DFT results

[DFT-r2SCAN] BaFP [Cmcm]: C44 = 22.6 GPa, C55 = 26.5 GPa, C66 = 37.0 GPa
[DFT-r2SCAN] As2GaNb5 [I4/mcm]: C11 = 360 GPa, C12 = 127 GPa, C13 = 115 GPa, C33 = 292 GPa, C44 = 94.8 GPa, C66 = 115 GPa
[DFT-r2SCAN] Ag4Au4Cu [I4/mmm]: L* value = 90, redness (a*) = 3, CIELAB b* = 24, C*ab = 24
[DFT-r2SCAN] HfOZr [P2_1/c]: ħω_p = 2.62 eV, rms electron group velocity at EF = 3.85 ×10⁵ m/s, product of resistivity and mean free path = 28.9 ×10⁻¹⁶ Ω m², lowest free-carrier plasma energy = 2.14 eV, plasma frequency along the direction where it is highest = 3.27 eV, best-axis ρλ = 20.9 ×10⁻¹⁶ Ω m²
[DFT-r2SCAN] AgIn2Y2 [P4/mbm]: density of electronic states at εF = 0.65 per eV per atom
[r2SCAN+U] O8P2RbU [P-3m1]: V/N = 17.8 Å3/atom
[DFT-r2SCAN] AlO5Ra3 [I4/mcm]: minimum Al–O interatomic distance = 1.77 Å, minimum Ra–O interatomic distance = 2.74 Å
[DFT-r2SCAN] Zr2CuGa3 [Fmmm]: ħω_p = 3.29 eV, rms electron group velocity at EF = 4.39 ×10⁵ m/s, product of resistivity and mean free path = 21.7 ×10⁻¹⁶ Ω m², lowest free-carrier plasma energy = 2.47 eV, plasma frequency along the direction where it is highest = 4.40 eV, best-axis ρλ = 13.5 ×10⁻¹⁶ Ω m²